Simulation summary

Formula  Space group  Functional  Result
Ag3Au3Zn2  Cmcm  r2SCAN meta-GGA  dNN(Au–Zn) 2.59 Å; dNN(Ag–Au) 2.75 Å; dNN(Ag–Zn) 2.81 Å
monoclinic CuPdP₂O₇  C2, monoclinic  r2SCAN meta-GGA  dNN(P–O) 1.50 Å; dNN(Cu–O) 1.89 Å; dNN(Pd–O) 2.02 Å
rhombohedral Ba₆RhPt₂Au  R3, rhombohedral  r2SCAN meta-GGA  dNN(Ba–Rh) 3.07 Å; dNN(Ba–Pt) 3.16 Å; dNN(Ba–Au) 3.31 Å
monoclinic Y₃Pt₄Si₆  P2₁/m, monoclinic  r2SCAN meta-GGA  dNN(Pt–Si) 2.37 Å; dNN(Y–Si) 2.96 Å
Rb2CeF6  Immm  r2SCAN meta-GGA  dNN(Ce–F) 2.20 Å; dNN(Rb–F) 2.80 Å
monoclinic Ba₂NiCl₆  P2₁/c, monoclinic  r2SCAN+U+rVV10  dNN(Ni–Cl) 2.39 Å; dNN(Ba–Cl) 3.09 Å
Rb3MgCd2Cl9  P-3m1  r2SCAN+rVV10  dNN(Mg–Cl) 2.48 Å; dNN(Cd–Cl) 2.59 Å; dNN(Rb–Cl) 3.60 Å
trigonal PbCdMnF₆  P3̄1c, trigonal  r2SCAN+U  dNN(Mn–F) 2.12 Å; dNN(Cd–F) 2.23 Å; dNN(Pb–F) 2.47 Å
Y2CoRh  P4/mmm  r2SCAN meta-GGA  dNN(Y–Co) 2.95 Å; dNN(Y–Rh) 2.95 Å
Ni2Zn  P-3m1  r2SCAN meta-GGA  dNN(Ni–Zn) 2.40 Å; shortest Ni–Ni distance 2.44 Å
monoclinic Na₂UZr₂Se₆  C2/m, monoclinic  r2SCAN+rVV10  dNN(Zr–Se) 2.73 Å; dNN(U–Se) 2.87 Å; dNN(Na–Se) 2.91 Å
C6H6MnO6S  Pnma  r2SCAN+rVV10  dNN(H–O) 0.98 Å; dNN(H–C) 1.08 Å; dNN(C–O) 1.26 Å; shortest C–C distance 1.39 Å; dNN(C–S) 1.71 Å; dNN(Mn–O) 2.14 Å
monoclinic PdZr₂S₄  Cm, monoclinic  r2SCAN meta-GGA  dNN(Pd–S) 2.36 Å; dNN(Zr–S) 2.51 Å
Ir2ZrSi  Cmcm  r2SCAN meta-GGA  dNN(Ir–Si) 2.43 Å; dNN(Zr–Si) 2.73 Å
tetragonal LaNi₉In₂  P4/mbm, tetragonal  r2SCAN meta-GGA  shortest Ni–Ni distance 2.37 Å; dNN(Ni–In) 2.65 Å; dNN(La–Ni) 3.05 Å
hexagonal LaAgSn  P6̄m2, hexagonal  r2SCAN meta-GGA  dNN(Ag–Sn) 2.78 Å; dNN(La–Ag) 3.43 Å